Simulation summary

Compound	Space group	Case	Theory	Result
CoSi (cobalt monosilicide)	P2_13, No. 198	fluorine trapped by the silicon vacancy, F coordinated by 6 Co and 3 Si	r²SCAN	F LVM energy (lowest of 3 modes, fixed host) 22 meV; second-lowest of the three local vibrational mode energies of F (host atoms fixed) 22 meV; highest F vibrational frequency ħω in the rigid-lattice approximation 31 meV
TaC (tantalum carbide)	Fm-3m, No. 225	fluorine trapped by the tantalum vacancy, F with 5 Ta and 7 C neighbors, host C shifted to off-lattice positions	r²SCAN	F LVM energy (lowest of 3 modes, fixed host) 26 meV; second-lowest of the three local vibrational mode energies of F (host atoms fixed) 26 meV; highest F vibrational frequency ħω in the rigid-lattice approximation 31 meV
TaSi2 (tantalum disilicide)	P6_222, No. 180	interstitial F (F_{i}) diffusion, highest-energy TS for 3D migration, F coordination: 2 Si + 1 Ta	r²SCAN	lower local-mode energy ħω_⊥ of fluorine transverse to the path (frozen host) 42 meV; upper local-mode energy ħω_⊥ of fluorine transverse to the path (frozen host) 63 meV
Ni (nickel)	Fm-3m, No. 225	F–vacancy complex, FM state, F 9-fold coordinated to Ni	RPBE	F LVM energy (lowest of 3 modes, fixed host) 16 meV; second-lowest of the three local vibrational mode energies of F (host atoms fixed) 16 meV; highest F vibrational frequency ħω in the rigid-lattice approximation 20 meV
TiSi	Pnma	F migration by the interstitial mechanism, at the highest saddle for diffusion along [010], F next to 1 Si and 2 Ti	r²SCAN	lower local-mode energy ħω_⊥ of fluorine transverse to the path (frozen host) 55 meV; upper local-mode energy ħω_⊥ of fluorine transverse to the path (frozen host) 63 meV